Simulation summary

PBEsol predicts that Sc3GaAl2N6 (P-3m1) (on the lattice of Sc3InAl2N6) has a computed Eg of 1.0 eV. PBEsol gives tetragonal CdPt₅P (P4/mmm) a lowest zone-center optical phonon frequency (negative if imaginary) of 62.03 cm-1. PBEsol predicts that MgCd4O5 (I4/m) (+1% biaxial strain in the (100) plane) has an electronic density of states near the Fermi level (within about 0.2 eV) of 0.124 states/eV per atom, a total energy per atom referenced to zero strain of 1.553 meV atom⁻¹ and an average of the two in-plane principal stresses (tension taken as positive) of 1.987 GPa. PET-OMat-S+D3(BJ) (machine-learned potential) predicts that monoclinic Ba₂TcH₇ (Cm) (remark: without LO-TO splitting) has an ω_max(Γ) of 1976 cm-1.